Calculated properties

Compound; Case; Functional; Remark; O 1s core-level binding energy shift relative to the O average in the defect-free film [eV]
amorphous InGaZnO4 with a low mass density of 5.24 g cm⁻³; "O atom (neighbours Ga at 1.79 Å (which has 4 O), In at 2.10 Å (5 O), In at 2.21 Å (5 O); 2.0 Å from the defect) at an O vacancy holding one H (charge -1; as H on metal; the missing O was bonded to 1 In, 1 Ga and 1 Zn; nearest metals Ga at 1.8 Å, Zn at 2.1 Å, In at 2.3 Å, Zn at 2.9 Å and Zn at 3.2 Å)"; LAK ΔSCF on r2SCAN geometries; "not checked against measurements; a learned potential made the glass; it may ionize in a larger cell; metals trap two of the electrons, and in HSE06 such forms are almost never as stable as charge +1; without the cell's charged background, about 0.2 eV higher per unit of positive charge"; -0.36